r2SCAN run on a-GaZnO (Ga:Zn = 1:1), O atom (bonded to 2 Ga and 1 Zn; 3.15 Å from the defect) at an O vacancy (charge 0; the missing O was bonded to 2 Ga and 1 Zn; nearest metals Ga at 1.5 Å, Ga at 1.7 Å, Zn at 2.5 Å, Ga at 3.5 Å and Ga at 3.8 Å) (remark: not checked against measurements; a learned potential made the glass; with the core hole its sign may differ) finished: initial-state O 1s binding-energy shift (relative to its element's mean in the defect-free film) = 0.64 eV, initial-state O 1s binding-energy shift (relative to the same atom without the defect) = 0.38 eV
r2SCAN run on a-GaZnO (Ga:Zn = 5:1), O atom (bonded to 3 Ga; 3.17 Å from the defect) at an O vacancy with one H 3.9 Å away (charge -1; as H on metal; the missing O was bonded to 2 Ga and 2 Zn; the metals nearest to the vacant site are Ga at 1.4 Å, Ga at 1.7 Å, Ga at 2.1 Å, Ga at 3.0 Å and Ga at 3.6 Å) (remark: not checked against measurements; a learned potential made the glass; metals trap two of the electrons; without the cell's charged background, about 0.2 eV higher per unit of positive charge; with the core hole its sign may differ) finished: initial-state O 1s binding-energy shift (relative to its element's mean in the defect-free film) = 0.45 eV, initial-state O 1s binding-energy shift (relative to the same atom without the defect) = 0.01 eV
r2SCAN run on amorphous 1:2:1 indium-gallium-zinc oxide, O atom (bonded to 1 In, 2 Ga and 1 Zn; 3.58 Å from the defect) at interstitial H (charge -1; as H on metal; nearest metals Ga at 1.6 Å, In at 2.1 Å, Zn at 2.9 Å, Zn at 3.4 Å and Zn at 3.4 Å) (remark: not checked against measurements; a learned potential made the glass; usually not the lowest form at this charge; includes a lasting rearrangement of the glass; without the cell's charged background, about 0.2 eV higher per unit of positive charge; with the core hole its sign may differ) finished: initial-state O 1s binding-energy shift (relative to its element's mean in the defect-free film) = 0.04 eV, initial-state O 1s binding-energy shift (relative to the same atom without the defect) = -0.35 eV
r2SCAN run on a-InGaO (In:Ga = 1:1), O atom (bonded to 3 In; 3.44 Å from the defect) at an O vacancy (charge 0; the missing O was bonded to 1 In and 2 Ga; nearest metals In at 1.3 Å, Ga at 1.6 Å, In at 3.5 Å, Ga at 3.5 Å and Ga at 3.5 Å) (remark: not checked against measurements; a learned potential made the glass; includes a lasting rearrangement of the glass; with the core hole its sign may differ) finished: initial-state O 1s binding-energy shift (relative to its element's mean in the defect-free film) = -0.18 eV, initial-state O 1s binding-energy shift (relative to the same atom without the defect) = -0.11 eV
r2SCAN run on amorphous 4:1:1 indium-gallium-zinc oxide, O atom (neighbours In at 2.10 Å (which has 6 O), In at 2.22 Å (6 O), In at 2.24 Å (6 O), In at 2.30 Å (5 O); 2.74 Å from the defect) at an O vacancy holding one H (charge -1; as H on metal; the missing O was bonded to 4 In; nearest metals In at 1.9 Å, In at 1.9 Å, In at 2.2 Å, In at 2.7 Å and In at 3.9 Å) (remark: not checked against measurements; a learned potential made the glass; it may ionize in a larger cell; metals trap two of the electrons, and in HSE06 such forms are almost never as stable as charge +1; without the cell's charged background, about 0.2 eV higher per unit of positive charge; with the core hole its sign may differ) finished: initial-state O 1s binding-energy shift (relative to its element's mean in the defect-free film) = -0.11 eV, initial-state O 1s binding-energy shift (relative to the same atom without the defect) = -0.32 eV
r2SCAN run on amorphous In-Ga oxide (In:Ga = 1:5), O atom (bonded to 1 In and 2 Ga; 3.49 Å from the defect) at an O vacancy holding one H (charge -1; as H on metal; the missing O was bonded to 1 In and 2 Ga; nearest metals Ga at 1.6 Å, In at 1.7 Å, Ga at 2.2 Å, Ga at 3.3 Å and In at 3.4 Å) (remark: not checked against measurements; a learned potential made the glass; metals trap two of the electrons, and in HSE06 such forms are almost never as stable as charge +1; includes a lasting rearrangement of the glass; without the cell's charged background, about 0.2 eV higher per unit of positive charge; with the core hole its sign may differ) finished: initial-state O 1s binding-energy shift (relative to its element's mean in the defect-free film) = -0.53 eV, initial-state O 1s binding-energy shift (relative to the same atom without the defect) = -0.25 eV
r2SCAN run on amorphous 2:3:1 indium-gallium-zinc oxide, O atom (neighbours Ga at 1.86 Å (which has 4 O), Ga at 1.91 Å (4 O), In at 2.10 Å (5 O); 1.48 Å from the defect) at an O vacancy (charge +2; the missing O was bonded to 1 In and 2 Ga; nearest metals Ga at 1.9 Å, In at 2.0 Å, Ga at 2.2 Å, In at 2.9 Å and Ga at 3.6 Å) (remark: not checked against measurements; a learned potential made the glass; includes a lasting rearrangement of the glass; without the cell's charged background, about 0.2 eV higher per unit of positive charge; with the core hole its sign may differ) finished: initial-state O 1s binding-energy shift (relative to its element's mean in the defect-free film) = 0.81 eV, initial-state O 1s binding-energy shift (relative to the same atom without the defect) = 0.96 eV
r2SCAN run on amorphous 10:1:1 indium-gallium-zinc oxide, O atom (bonded to 3 In; 3.91 Å from the defect) at an O vacancy holding one H (charge -1; as H on metal; the missing O was bonded to 3 In and 1 Ga; nearest metals In at 1.8 Å, Ga at 1.9 Å, In at 2.4 Å, In at 2.8 Å and In at 3.4 Å) (remark: not checked against measurements; a learned potential made the glass; it may ionize in a larger cell; metals trap two of the electrons, and in HSE06 such forms are almost never as stable as charge +1; without the cell's charged background, about 0.2 eV higher per unit of positive charge; with the core hole its sign may differ) finished: initial-state O 1s binding-energy shift (relative to its element's mean in the defect-free film) = -0.51 eV, initial-state O 1s binding-energy shift (relative to the same atom without the defect) = 0.06 eV
r2SCAN run on amorphous 2:1:1 indium-gallium-zinc oxide, O atom (bonded to 2 In, 1 Ga and 1 Zn; 2.77 Å from the defect) at an O vacancy with one H 2.1 Å away (charge -1; as H on metal; the missing O was bonded to 2 Ga and 1 Zn; the metals nearest to the vacant site are Ga at 1.6 Å, Zn at 1.9 Å, Ga at 1.9 Å, Ga at 2.7 Å and Zn at 3.4 Å) (remark: not checked against measurements; a learned potential made the glass; it may ionize in a larger cell; metals trap two of the electrons, and in HSE06 such forms are almost never as stable as charge +1; without the cell's charged background, about 0.2 eV higher per unit of positive charge; with the core hole its sign may differ) finished: initial-state O 1s binding-energy shift (relative to its element's mean in the defect-free film) = -0.06 eV, initial-state O 1s binding-energy shift (relative to the same atom without the defect) = -0.18 eV
r2SCAN run on amorphous 1:3:2 indium-gallium-zinc oxide, O atom (bonded to 1 In and 2 Ga; 3.02 Å from the defect) at an O vacancy (charge 0; the missing O was bonded to 2 In and 2 Zn; nearest metals Zn at 1.4 Å, In at 1.8 Å, Zn at 2.3 Å, In at 3.1 Å and Zn at 3.2 Å) (remark: not checked against measurements; a learned potential made the glass; with the core hole its sign may differ) finished: initial-state O 1s binding-energy shift (relative to its element's mean in the defect-free film) = 0.73 eV, initial-state O 1s binding-energy shift (relative to the same atom without the defect) = 0.41 eV
r2SCAN run on a-InZnO (In:Zn = 5:1), O atom (bonded to 3 In; 3.25 Å from the defect) at an O vacancy (charge 0; the missing O was bonded to 3 In; nearest metals In at 1.8 Å, In at 1.9 Å, In at 2.4 Å, Zn at 3.0 Å and In at 3.8 Å) (remark: not checked against measurements; a learned potential made the glass; with the core hole its sign may differ) finished: initial-state O 1s binding-energy shift (relative to its element's mean in the defect-free film) = -0.53 eV, initial-state O 1s binding-energy shift (relative to the same atom without the defect) = 0.00 eV
r2SCAN run on amorphous 1:4:1 indium-gallium-zinc oxide, O atom (bonded to 2 In and 1 Ga; 2.75 Å from the defect) at an O vacancy (charge 0; the missing O was bonded to 3 Ga; nearest metals Ga at 1.2 Å, Ga at 1.7 Å, Ga at 3.0 Å, Zn at 3.1 Å and Ga at 3.5 Å) (remark: not checked against measurements; a learned potential made the glass; with the core hole its sign may differ) finished: initial-state O 1s binding-energy shift (relative to its element's mean in the defect-free film) = -0.39 eV, initial-state O 1s binding-energy shift (relative to the same atom without the defect) = 0.16 eV
r2SCAN run on a-GaZnO (Ga:Zn = 2:1), O atom (bonded to 2 Ga and 1 Zn; 3.62 Å from the defect) at an O vacancy (charge 0; the missing O was bonded to 2 Ga and 1 Zn; nearest metals Ga at 1.5 Å, Ga at 1.6 Å, Zn at 2.4 Å, Zn at 3.1 Å and Ga at 3.2 Å) (remark: not checked against measurements; a learned potential made the glass; with the core hole its sign may differ) finished: initial-state O 1s binding-energy shift (relative to its element's mean in the defect-free film) = 0.02 eV, initial-state O 1s binding-energy shift (relative to the same atom without the defect) = -0.10 eV
r2SCAN run on a-InGaO (In:Ga = 2:1), O atom (bonded to 2 In and 1 Ga; 3.54 Å from the defect) at an O vacancy (charge +2; the missing O was bonded to 1 In and 2 Ga; nearest metals Ga at 2.1 Å, In at 2.2 Å, Ga at 2.6 Å, Ga at 2.8 Å and In at 3.6 Å) (remark: not checked against measurements; a learned potential made the glass; includes a lasting rearrangement of the glass; without the cell's charged background, about 0.2 eV higher per unit of positive charge; with the core hole its sign may differ) finished: initial-state O 1s binding-energy shift (relative to its element's mean in the defect-free film) = -0.33 eV, initial-state O 1s binding-energy shift (relative to the same atom without the defect) = -0.07 eV
r2SCAN run on amorphous 1:3:6 indium-gallium-zinc oxide, O atom (bonded to 1 In, 1 Ga and 1 Zn; 3.16 Å from the defect) at an O vacancy (charge 0; the missing O was bonded to 4 Zn; nearest metals Zn at 1.6 Å, Zn at 1.8 Å, Zn at 1.9 Å, Zn at 2.6 Å and Ga at 3.5 Å) (remark: not checked against measurements; a learned potential made the glass; with the core hole its sign may differ) finished: initial-state O 1s binding-energy shift (relative to its element's mean in the defect-free film) = 0.15 eV, initial-state O 1s binding-energy shift (relative to the same atom without the defect) = 0.10 eV
r2SCAN run on Ga2O3 (amorphous), O atom (bonded to 3 Ga; 2.48 Å from the defect) at an O vacancy holding one H (charge -1; as H on metal; the missing O was bonded to 3 Ga; nearest metals Ga at 1.9 Å, Ga at 2.0 Å, Ga at 2.2 Å, Ga at 3.0 Å and Ga at 3.2 Å) (remark: not checked against measurements; a learned potential made the glass; metals trap two of the electrons; without the cell's charged background, about 0.2 eV higher per unit of positive charge; with the core hole its sign may differ) finished: initial-state O 1s binding-energy shift (relative to its element's mean in the defect-free film) = -0.44 eV, initial-state O 1s binding-energy shift (relative to the same atom without the defect) = 0.27 eV
r2SCAN run on a-InZnO (In:Zn = 1:5), O atom (neighbours Zn at 1.98 Å (which has 4 O), Zn at 2.02 Å (4 O), In at 2.18 Å (5 O), In at 2.34 Å (5 O); 2.62 Å from the defect) at an O vacancy holding one H (charge +1; as H on metal; the missing O was bonded to 2 In and 1 Zn; nearest metals Zn at 2.0 Å, In at 2.1 Å, In at 2.5 Å, Zn at 2.8 Å and Zn at 3.2 Å) (remark: not checked against measurements; a learned potential made the glass; without the cell's charged background, about 0.2 eV higher per unit of positive charge; with the core hole its sign may differ) finished: initial-state O 1s binding-energy shift (relative to its element's mean in the defect-free film) = 0.06 eV, initial-state O 1s binding-energy shift (relative to the same atom without the defect) = 0.47 eV
r2SCAN run on a-InGaO (In:Ga = 3:1), O atom (bonded to 2 In and 2 Ga; 3.99 Å from the defect) at interstitial H (charge +1; as a hydroxyl; nearest metals Ga at 2.2 Å, In at 2.6 Å, In at 3.0 Å, Ga at 3.1 Å and In at 3.2 Å) (remark: not checked against measurements; a learned potential made the glass; without the cell's charged background, about 0.2 eV higher per unit of positive charge; with the core hole its sign may differ) finished: initial-state O 1s binding-energy shift (relative to its element's mean in the defect-free film) = 0.47 eV, initial-state O 1s binding-energy shift (relative to the same atom without the defect) = -0.01 eV
r2SCAN run on amorphous InGaZnO4, O atom (bonded to 2 In and 2 Zn; 2.65 Å from the defect) at an O vacancy with one H 2.7 Å away (charge -1; as H on metal; the missing O was bonded to 1 In and 2 Zn; the metals nearest to the vacant site are Zn at 1.2 Å, Zn at 1.8 Å, In at 2.3 Å, Ga at 2.9 Å and Ga at 2.9 Å) (remark: not checked against measurements; a learned potential made the glass; metals trap two of the electrons, and in HSE06 such forms are almost never as stable as charge +1; without the cell's charged background, about 0.2 eV higher per unit of positive charge; with the core hole its sign may differ) finished: initial-state O 1s binding-energy shift (relative to its element's mean in the defect-free film) = -0.36 eV, initial-state O 1s binding-energy shift (relative to the same atom without the defect) = -0.08 eV
r2SCAN run on a-InZnO (In:Zn = 2:1), O atom (bonded to 2 In and 1 Zn; to 2 In and 2 Zn without the defect; 3.01 Å from the defect) at an O vacancy (charge 0; the missing O was bonded to 3 In; nearest metals In at 1.3 Å, In at 1.7 Å, In at 3.4 Å, Zn at 3.5 Å and In at 3.5 Å) (remark: not checked against measurements; a learned potential made the glass; the structure isn't a minimum in HSE06; it may ionize in a larger cell; includes a lasting rearrangement of the glass; with the core hole its sign may differ) finished: initial-state O 1s binding-energy shift (relative to its element's mean in the defect-free film) = -0.41 eV, initial-state O 1s binding-energy shift (relative to the same atom without the defect) = -0.28 eV
r2SCAN run on amorphous In-Ga-Zn oxide (In:Ga:Zn = 5:1:6), O atom (bonded to 2 In, 1 Ga and 1 Zn; 3.04 Å from the defect) at interstitial H (charge -1; as H on metal; nearest metals In at 1.9 Å, In at 2.1 Å, Zn at 2.7 Å, Zn at 2.9 Å and In at 3.1 Å) (remark: not checked against measurements; a learned potential made the glass; usually not the lowest form at this charge; without the cell's charged background, about 0.2 eV higher per unit of positive charge; with the core hole its sign may differ) finished: initial-state O 1s binding-energy shift (relative to its element's mean in the defect-free film) = 0.15 eV, initial-state O 1s binding-energy shift (relative to the same atom without the defect) = -0.08 eV
r2SCAN run on a-InGaO (In:Ga = 1:2), O atom (bonded to 2 Ga; to 1 In and 2 Ga without the defect; 3.69 Å from the defect) at an O vacancy holding one H (charge +1; as H on metal; the missing O was bonded to 2 In and 1 Ga; nearest metals Ga at 1.9 Å, In at 2.7 Å, Ga at 3.0 Å, Ga at 3.2 Å and In at 3.2 Å) (remark: not checked against measurements; a learned potential made the glass; without the cell's charged background, about 0.2 eV higher per unit of positive charge; with the core hole its sign may differ) finished: initial-state O 1s binding-energy shift (relative to its element's mean in the defect-free film) = -0.08 eV, initial-state O 1s binding-energy shift (relative to the same atom without the defect) = -0.40 eV
r2SCAN run on a-InZnO (In:Zn = 1:2), O atom (bonded to 2 In and 2 Zn; 3.35 Å from the defect) at an O vacancy (charge 0; the missing O was bonded to 2 In and 2 Zn; nearest metals In at 1.5 Å, Zn at 1.9 Å, Zn at 2.4 Å, In at 2.5 Å and Zn at 2.9 Å) (remark: not checked against measurements; a learned potential made the glass; includes a lasting rearrangement of the glass; with the core hole its sign may differ) finished: initial-state O 1s binding-energy shift (relative to its element's mean in the defect-free film) = 0.10 eV, initial-state O 1s binding-energy shift (relative to the same atom without the defect) = 0.14 eV
r2SCAN run on amorphous In-Ga-Zn oxide (In:Ga:Zn = 5:1:3), O atom (bonded to 2 In and 2 Zn; 2.75 Å from the defect) at two interstitial H from a split H2 (charge 0; as one H on metal and a hydroxyl; the metals nearest to either H are Zn at 1.7 Å, Zn at 2.0 Å, In at 2.5 Å, In at 2.6 Å and In at 2.6 Å) (remark: not checked against measurements; a learned potential made the glass; with the core hole its sign may differ) finished: initial-state O 1s binding-energy shift (relative to its element's mean in the defect-free film) = -0.33 eV, initial-state O 1s binding-energy shift (relative to the same atom without the defect) = -0.25 eV
r2SCAN run on amorphous 3:2:1 indium-gallium-zinc oxide, O atom (bonded to 2 In and 1 Ga; 3.62 Å from the defect) at an O vacancy holding two H (charge 0; as two H on metals; the missing O was bonded to 2 In, 1 Ga and 1 Zn; nearest metals Zn at 1.7 Å, Ga at 2.0 Å, In at 2.8 Å, In at 2.8 Å and In at 3.2 Å) (remark: not checked against measurements; a learned potential made the glass; includes a lasting rearrangement of the glass; with the core hole its sign may differ) finished: initial-state O 1s binding-energy shift (relative to its element's mean in the defect-free film) = -0.43 eV, initial-state O 1s binding-energy shift (relative to the same atom without the defect) = -0.30 eV
r2SCAN run on amorphous 2:1:3 indium-gallium-zinc oxide, O atom (bonded to 2 In and 2 Zn; 3.79 Å from the defect) at an O vacancy (charge 0; the missing O was bonded to 2 In and 2 Zn; nearest metals Zn at 1.4 Å, In at 1.8 Å, Zn at 1.9 Å, In at 2.5 Å and In at 3.5 Å) (remark: not checked against measurements; a learned potential made the glass; with the core hole its sign may differ) finished: initial-state O 1s binding-energy shift (relative to its element's mean in the defect-free film) = 0.63 eV, initial-state O 1s binding-energy shift (relative to the same atom without the defect) = -0.13 eV
r2SCAN run on amorphous In-Zn oxide (In:Zn = 1:1), O atom (bonded to 2 In and 2 Zn; 3.71 Å from the defect) at interstitial H (charge +1; as a hydroxyl; nearest metals In at 2.4 Å, Zn at 2.4 Å, In at 2.7 Å, Zn at 2.7 Å and In at 2.7 Å) (remark: not checked against measurements; a learned potential made the glass; without the cell's charged background, about 0.2 eV higher per unit of positive charge; with the core hole its sign may differ) finished: initial-state O 1s binding-energy shift (relative to its element's mean in the defect-free film) = 0.60 eV, initial-state O 1s binding-energy shift (relative to the same atom without the defect) = 0.18 eV
r2SCAN run on a-InZnO (In:Zn = 1:3), O atom (bonded to 1 In and 3 Zn; 3.04 Å from the defect) at interstitial H (charge -1; as H on metal; nearest metals Zn at 1.6 Å, In at 1.9 Å, Zn at 2.4 Å, Zn at 3.1 Å and Zn at 3.4 Å) (remark: not checked against measurements; a learned potential made the glass; usually not the lowest form at this charge; without the cell's charged background, about 0.2 eV higher per unit of positive charge; with the core hole its sign may differ) finished: initial-state O 1s binding-energy shift (relative to its element's mean in the defect-free film) = -0.03 eV, initial-state O 1s binding-energy shift (relative to the same atom without the defect) = 0.02 eV
r2SCAN run on amorphous 3:1:1 indium-gallium-zinc oxide, O atom (bonded to 2 In and 1 Ga; 2.96 Å from the defect) at an O vacancy (charge 0; the missing O was bonded to 3 In and 1 Zn; nearest metals In at 2.0 Å, In at 2.1 Å, Zn at 2.5 Å, In at 2.7 Å and Zn at 2.9 Å) (remark: not checked against measurements; a learned potential made the glass; it may ionize in a larger cell; with the core hole its sign may differ) finished: initial-state O 1s binding-energy shift (relative to its element's mean in the defect-free film) = -0.37 eV, initial-state O 1s binding-energy shift (relative to the same atom without the defect) = -0.03 eV